non-crystalline InGaZnO4 formed by cooling at 270 kelvin per picosecond, In atom (bonded to 4 O; to 5 O without the defect; 2.22 Å from the defect) at an O vacancy holding one H (charge +1; as H on metal; the missing O was bonded to 1 In, 1 Ga and 2 Zn; nearest metals Ga at 1.9 Å, In at 2.2 Å, Zn at 2.3 Å, Zn at 2.5 Å and Zn at 3.6 Å)
functional: r2SCAN
remark: such values missed their lab check, which had only other elements; a learned potential made the glass; includes a lasting rearrangement of the glass
quadrupole coupling C_Q of ¹¹⁵In: -313 MHz
field-gradient asymmetry η: 0.31